According to r2SCAN on r2SCAN+rVV10 geometries, the reaction Si-N + H2O → Si-OH + H-N of one molecule with one Si-N bond in hydrogenated amorphous SiCN with 39 atomic percent hydrogen (simulated as Si₃₆N₂₂C₂₈H₅₄) (one scissile bond of 1.77 Å, selected for a low-energy TS, Si under attack linked to 2 N and 2 C, leaving-group N linked to 1 H and 2 Si at 116° and 118° to the scissile bond) (remark: not checked against measurements; the glass is a bond-switching model) has a ΔE(free molecule + empty glass → pre-reaction complex) of -0.29 eV.

At the rev-vdW-DF2 on r2SCAN+rVV10 geometries level, the reaction Si-CH3 + H2 → Si-H + CH4 of one molecule with one Si-CH3 bond in organosilicate glass (SiCOH) with two methyl groups to three Si (modelled as Si27C18O45H54) (at one 1.83 Å bond picked as typical, with the attacked Si bonded to 3 O and 1 C, and the leaving C to 3 H and 1 Si at angles of 109°, 111° and 112° to the bond) (remark: not checked against measurements; the glass is a bond-switching model) shows a ΔE(free molecule + empty glass → pre-reaction complex) of -0.04 eV.

According to r2SCAN+rVV10, the reaction Si-C + H2 → Si-H + H-C of one molecule with one Si-C bond in Si₄₀C₄₄H₆₀ model of a-SiC:H at 42 at% H (at one 1.94 Å bond picked for a low transition state, with the attacked Si bonded to 3 C and 1 Si, and the leaving C to 1 H and 3 Si at angles of 105°, 111° and 112° to the bond) (remark: not checked against measurements; the glass is a bond-switching model) has a ΔE(free molecule + empty glass → pre-reaction complex) of 0.74 eV.